DFT results

With r²SCAN+rVV10//rev-vdW-DF2, we obtain for C2H6* → 2 CH3* on Mo(111) (remark: the same calculation in rev-vdW-DF2 missed its lab check) an Ea from the adsorbed reactant of 2.00 eV and an apparent activation energy relative to the gas-phase reactant of 1.59 eV.
Calculations on N2H4* decomposition to 2 NH2* on the acetylacetonate-covered Rh(111) surface (1.9 ligands/nm²) (1.57 nm² cell, acac: acetylacetonate) with rev-vdW-DF2 (remark: this method missed its lab check on clean surfaces' barriers) yield an Ea from the adsorbed reactant of 0.75 eV and a reverse reaction barrier with respect to separately adsorbed products of 1.62 eV.
Calculations on the reaction HCOOH* → COOH* + H* on W(110) with rev-vdW-DF2 (remark: this method missed its lab check) yield an Ea from the adsorbed reactant of 0.50 eV and an apparent activation energy relative to the gas-phase reactant of -1.30 eV.
With optB88-vdW//rev-vdW-DF2, we obtain for SiCl3CH3* → SiCl2CH3* + Cl* on Ir(111) (remark: the same calculation in rev-vdW-DF2 missed its lab check) an Ea from the adsorbed reactant of 0.52 eV and an apparent activation energy relative to the gas-phase reactant of -0.09 eV.
Calculations on the surface reaction CH2* → CH* + H* on the Al-terminated γ-TiAl(110) surface with r²SCAN+rVV10//rev-vdW-DF2 (remark: the same calculation in rev-vdW-DF2 missed its lab check; the slab's lower magnetic state isn't used) yield an Ea from the adsorbed reactant of 0.48 eV.
Calculations on the reaction Cu(acac)2* → Cu(CH3C(O)CHC(CH2)O)(acac)* + H* on Al-terminated θ-CuAl2(001) precovered with 3.8 CH3 per nm² (1.83 nm² cell, acac: acetylacetonate) with r²SCAN+rVV10//rev-vdW-DF2 (remark: the same calculation in rev-vdW-DF2 missed its lab check on clean surfaces' barriers; the surface itself rearranges; it may split as it lands; the search may have missed a lower arrangement of the layer) yield an Ea from the adsorbed reactant of 1.01 eV.
With rev-vdW-DF2, we obtain for Mo(NH3)Cl5(ad) → Mo(NH3)Cl4(ad) + Cl(ad) on β-Mo2N(001) (Mo/N-terminated) (remark: this method missed its lab check; further bonds break past the saddle) an Ea from the adsorbed reactant of 0.59 eV.
Calculations on the reaction Ru(PhEt)(chd)* → Ru(cyclo[CH2CHCHCHCHCH])(PhEt)* + H* on Ru(10-15) (PhEt: ethylbenzene, chd: 1,3-cyclohexadiene) with RPBE//rev-vdW-DF2 (remark: a bond is so stretched that an adsorbate may be little more than its pieces) yield an Ea from the adsorbed reactant of 0.43 eV.
With r²SCAN+rVV10//rev-vdW-DF2, we obtain for SiCl2SiCl3* dissociation to SiCl3* + SiCl2* on TaSi2(10-12)-Si (remark: the same calculation in rev-vdW-DF2 missed its lab check) an Ea from the adsorbed reactant of 0.67 eV.
With r²SCAN+rVV10//rev-vdW-DF2, we obtain for the dissociation step *cyclo[C(CH2CH3)(SiH2)CHCHCHCH] → *C5H4Et + *SiH2 on RuSi(110) (CsCl prototype, Ru/Si-terminated) (remark: the same calculation in rev-vdW-DF2 missed its lab check) an Ea from the adsorbed reactant of 1.05 eV.
With rev-vdW-DF2, we obtain for AlH2F(ads) → AlHF(ads) + H(ads) on Al-terminated Al3Ta(110) (remark: this method missed its lab check; the top lies below the separated reactants or products) an Ea from the adsorbed reactant of 0.48 eV and an apparent activation energy relative to the gas-phase reactant of -1.55 eV.
With rev-vdW-DF2, we obtain for the reaction Ru(Cp)* → Ru(cyclo[CCHCHCHCH])* + H* on Al-terminated RuAl(100) (remark: this method missed its lab check) an Ea from the adsorbed reactant of 2.27 eV.
With RPBE//rev-vdW-DF2, we obtain for the reaction Ir(Me-amd)(CO)* → Ir(Me-amd)* + CO* on Si-terminated IrSi(011) (axes b < a < c) (Me-amd: N,N'-dimethylacetamidinate) an Ea from the adsorbed reactant of 1.25 eV.
Calculations on the reaction CH3Cl* → CH3* + Cl* on Si-terminated MnP-type RhSi(011) (axes b < a < c) with RPBE//rev-vdW-DF2 yield an Ea from the adsorbed reactant of 0.85 eV and an apparent activation energy relative to the gas-phase reactant of 0.92 eV.
With optB88-vdW//rev-vdW-DF2, we obtain for the reaction (Cp)* → cyclo[CCHCHCHCH]* + H* on Si-terminated NbSi2(10-12) (remark: the same calculation in rev-vdW-DF2 missed its lab check) an Ea from the adsorbed reactant of 0.99 eV.
Calculations on the reaction AlHCl* → AlCl* + H* on Al/Ni-terminated NiAl(110) with r²SCAN+rVV10//rev-vdW-DF2 (remark: the same calculation in rev-vdW-DF2 missed its lab check) yield an Ea from the adsorbed reactant of 0.06 eV.